Crystal; Space group; Method; Remark; Alloy formation enthalpy from the Pm-3n parent compounds V3Ni and Nb3Ni [meV atom⁻¹]
Nb2VNi; No. 40; optB88-vdW; doubtful: it includes the strain energy of another functional's geometry; 37.24